First-principles data

| crystal | case | method | remark | result |
|---|---|---|---|---|
| polar orthorhombic (Pca21) Hf0.75Zr0.25O2 with Sc on 6.25% of the cation sites and compensating vacancies on 1.56% of the O sites | stress-free, one quasi-random Hf23Zr7Sc2O63 cell, single domain, axis 1 the long one and 3 along the polarization as counted from fluorite | DFT-LDA | not checked against measurements | d33 piezoelectric coefficient -2.4 pm/V; d31 piezoelectric coefficient -0.8 pm/V; d32 piezoelectric coefficient -2.1 pm/V; d15 piezoelectric coefficient -1.4 pm/V; d24 piezoelectric coefficient 8.2 pm/V; effective d33,f of a film clamped by its substrate, along c -3.45 pm/V |
| wurtzite-structure ZnO containing 4.17 at.% sodium and 4.17 at.% gallium relative to total cations | stress-free, one quasi-random Zn44Na2Ga2O48 cell, single domain | GGA-PBEsol | the same calculation in r2SCAN+rVV10 missed its lab check | d33 piezoelectric coefficient 12.0 pm/V; d31 piezoelectric coefficient -6.0 pm/V; d15 piezoelectric coefficient -13.4 pm/V; effective d33,f of a film clamped by its substrate, along c 5.97 pm/V |
| polar orthorhombic (Pca21) Hf0.5Zr0.5O2 with Al on 6.25% of the cation sites, Sc on 6.25% of the cation sites and compensating vacancies on 3.12% of the O sites | stress-free, one quasi-random Hf14Zr14Al2Sc2O62 cell, single domain, axis 1 the long one and 3 along the polarization as counted from fluorite | DFT-LDA | not checked against measurements; a more distorted form of the stress-free polar phase is lower; uncertain, as one strain is very soft | d33 piezoelectric coefficient -4.2 pm/V; d31 piezoelectric coefficient 0.3 pm/V; d32 piezoelectric coefficient -3.3 pm/V; d15 piezoelectric coefficient -1.0 pm/V; d24 piezoelectric coefficient 15.1 pm/V |
| Be-doped polar orthorhombic Hf0.5Zr0.5O2 (Pca2₁) with Be on 3.12% of cation sites and charge-compensating vacancies on 1.56% of O sites | stress-free, one quasi-random Zr16Hf15BeO63 cell, single domain, axis 1 the long one and 3 along the polarization as counted from fluorite | r2SCAN meta-GGA | not checked against measurements | d33 piezoelectric coefficient -1.6 pm/V; d31 piezoelectric coefficient -3.3 pm/V; d32 piezoelectric coefficient -2.3 pm/V; d15 piezoelectric coefficient -3.2 pm/V; d24 piezoelectric coefficient 7.9 pm/V; effective d33,f of a film clamped by its substrate, along c -3.22 pm/V |
| polar orthorhombic (Pca21) ZrO2 with Bi on 12.5% of the cation sites and compensating vacancies on 3.12% of the O sites | stress-free, one quasi-random Zr28Bi4O62 cell, single domain, axis 1 the long one and 3 along the polarization as counted from fluorite | r2SCAN meta-GGA | not checked against measurements; uncertain, as one strain is very soft | d33 piezoelectric coefficient -2.8 pm/V; d31 piezoelectric coefficient -5.8 pm/V; d32 piezoelectric coefficient -4.1 pm/V; d15 piezoelectric coefficient -11.2 pm/V; d24 piezoelectric coefficient 9.4 pm/V |
| wurtzite-structure AlN containing 4.17 at.% zinc and 2.08 at.% vanadium relative to total cations | stress-free, one quasi-random Al45Zn2VN48 cell, single domain | DFT-LDA | the same calculation in r2SCAN+rVV10 missed its lab check | d33 piezoelectric coefficient 6.3 pm/V; d31 piezoelectric coefficient -2.6 pm/V; d15 piezoelectric coefficient -3.1 pm/V; effective d33,f of a film clamped by its substrate, along c 4.65 pm/V |
| wurtzite GaN doped with 4.17% Sc on the cation sites | stress-free, one quasi-random Ga46Sc2N48 cell, single domain | HSE06 hybrid DFT | the same calculation in r2SCAN+rVV10 missed its lab check | d33 piezoelectric coefficient 3.1 pm/V; d31 piezoelectric coefficient -1.5 pm/V; d15 piezoelectric coefficient -3.0 pm/V; effective d33,f of a film clamped by its substrate, along c 2.25 pm/V |
| wurtzite-structure ZnO containing 16.7 at.% sodium and 16.7 at.% gallium relative to total cations | stress-free, one quasi-random Zn32Na8Ga8O48 cell, single domain | r2SCAN+rVV10 | this method missed its lab check | d33 piezoelectric coefficient 15.3 pm/V; d31 piezoelectric coefficient -7.2 pm/V; d15 piezoelectric coefficient -13.7 pm/V; effective d33,f of a film clamped by its substrate, along c 7.34 pm/V |
| wurtzite AlN doped with La (16.7% of all cation sites), with the dopants filling adjacent c-planes in sequence | stress-free, Al40La8N48 cell, single domain | DFT-LDA | the same calculation in r2SCAN+rVV10 missed its lab check; uncertain, as one strain is very soft | d33 piezoelectric coefficient 8.7 pm/V; d31 piezoelectric coefficient -3.7 pm/V; d15 piezoelectric coefficient -39.2 pm/V |
| wurtzite AlN with B on 8.33% of the cation sites and Y on 8.33% of the cation sites | stress-free, one quasi-random Al40B4Y4N48 cell, single domain | GGA-PBEsol | the same calculation in r2SCAN+rVV10 missed its lab check | d33 piezoelectric coefficient 8.5 pm/V; d31 piezoelectric coefficient -3.3 pm/V; d15 piezoelectric coefficient -3.2 pm/V; effective d33,f of a film clamped by its substrate, along c 6.04 pm/V |
| wurtzite AlN:Mg,Hf (25 cation% Mg, 25 cation% Hf, substituted only in every second basal plane) | stress-free, Al24Mg12Hf12N48 cell, single domain | HSE06 hybrid DFT | the same calculation in r2SCAN+rVV10 missed its lab check | d33 piezoelectric coefficient 20.4 pm/V; d31 piezoelectric coefficient -7.5 pm/V; d15 piezoelectric coefficient -4.2 pm/V; effective d33,f of a film clamped by its substrate, along c 11.09 pm/V |
| polar orthorhombic (Pca21) HfO2 with Ba on 6.25% of the cation sites and compensating vacancies on 3.12% of the O sites | stress-free, one quasi-random Hf30Ba2O62 cell, single domain, axis 1 the long one and 3 along the polarization as counted from fluorite | r2SCAN meta-GGA | not checked against measurements | d33 piezoelectric coefficient -1.8 pm/V; d31 piezoelectric coefficient -3.9 pm/V; d32 piezoelectric coefficient -3.6 pm/V; d15 piezoelectric coefficient -6.0 pm/V; d24 piezoelectric coefficient 4.3 pm/V; effective d33,f of a film clamped by its substrate, along c -3.96 pm/V |
| polar orthorhombic (Pca21) ZrO2 with Gd on 3.12% of the cation sites, Sc on 3.12% of the cation sites and compensating vacancies on 1.56% of the O sites | stress-free, one quasi-random Zr30GdScO63 cell, single domain, axis 1 the long one and 3 along the polarization as counted from fluorite | DFT-LDA | not checked against measurements | d33 piezoelectric coefficient -3.4 pm/V; d31 piezoelectric coefficient 0.0 pm/V; d32 piezoelectric coefficient -2.8 pm/V; d15 piezoelectric coefficient -1.4 pm/V; d24 piezoelectric coefficient 10.0 pm/V; effective d33,f of a film clamped by its substrate, along c -4.40 pm/V |
| ZrO2 (polar orthorhombic, No. 29) doped with Sc on 3.12% of cation sites and F on 1.56% of anion sites | stress-free, one quasi-random Zr31ScO63F cell, single domain, axis 1 the long one and 3 along the polarization as counted from fluorite | r2SCAN meta-GGA | not checked against measurements | d33 piezoelectric coefficient -1.7 pm/V; d31 piezoelectric coefficient -3.7 pm/V; d32 piezoelectric coefficient -2.9 pm/V; d15 piezoelectric coefficient -3.8 pm/V; d24 piezoelectric coefficient 8.2 pm/V; effective d33,f of a film clamped by its substrate, along c -3.72 pm/V |
| HfO2 (polar orthorhombic, No. 29) doped with La on 6.25% of cation sites and F on 3.12% of anion sites | stress-free, one quasi-random Hf30La2O62F2 cell, single domain, axis 1 the long one and 3 along the polarization as counted from fluorite | DFT-LDA | not checked against measurements | d33 piezoelectric coefficient -2.8 pm/V; d31 piezoelectric coefficient -1.9 pm/V; d32 piezoelectric coefficient -1.2 pm/V; d15 piezoelectric coefficient -1.8 pm/V; d24 piezoelectric coefficient 8.6 pm/V; effective d33,f of a film clamped by its substrate, along c -3.89 pm/V |